Simulation summary

According to DFT (PBE), InAl4BN6 (P3m1) has a directionally averaged hole effective mass (harmonic mean) of 0.787 mₑ.
According to PBE+D3(BJ), BrF3 (Cmc21) ((001) in-plane biaxial strain of +0.5%) has a directionally averaged hole effective mass (harmonic mean) of 2.115 mₑ.
At the DFT (PBEsol) level, Pb2SnTiO6 (Pmm2) (remark: doubtful) shows a directionally averaged hole effective mass (harmonic mean) of 0.576 mₑ.
According to DFT (PBEsol), ScInN2 (C2/m) (remark: doubtful) has a directionally averaged hole effective mass (harmonic mean) of 0.595 mₑ.